NiAl(110) (clean surface), surface Al atom (bonded to 6 Ni and 4 Al, and to C of the adsorbate; level with the adsorbate-free surface's top heavy atom) beside reacted CF (split into C (on Al and Ni) and F (on Al)), at a coverage of 1.08/nm²; r2SCAN+rVV10 (remark: other products may be lower); min. Al-Ni bond distance: 2.44 angstrom; length of the longest aluminum–nickel bond: 2.68 angstrom; minimum Al–Al bond length: 2.87 angstrom; longest Al–Al bond length: 2.96 angstrom; aluminum–carbon bond distance to the adsorbate: 2.02 angstrom